1. DyMn4Si2 [P42/mnm, tetragonal]: r2SCAN meta-GGA (remark: 4f moments left out) total magnetic moment per atom 0.00 μB per atom
2. Be7B2C3 [R3m, rhombohedral]: r2SCAN meta-GGA D_calc 2.47 g/cm³, cohesive energy 5.25 eV/atom
3. orthorhombic MnCoSi [Pnma, orthorhombic]: r2SCAN meta-GGA spin-spiral stabilization energy relative to the most stable collinear configuration 0.0 meV per magnetic atom, spin rotation per unit length along the spiral propagation direction 0 ° per nm, departure from collinearity between the closest mutually rotated neighbouring moments in the spiral 0.00 degrees, proportion of the spin-twist energy penalty cancelled by competing interactions 10 %
4. HfZrSn2O6 [R3m, rhombohedral]: r2SCAN+rVV10 V/N 14.4 Å³/atom